DFT results

We ran r2SCAN+rVV10 on a free-standing (100) slab of tetragonal (P42/nmc) HfO₂ with 8 cation layers (indexed on a 3.6 × 3.6 × 5.2 Å cell, with 5 H2O taken up on each face per 37 Å² cell) (remark: the same calculation in HSE06 missed its lab check; it may have no barrier to the lower form; some molecules are loosely bound and turn easily; sensitive to the arrangement of H; only metastable; the k-mesh can miss a band edge) and found that its IP (bulk VBM, average of both sides) is 6.19 eV.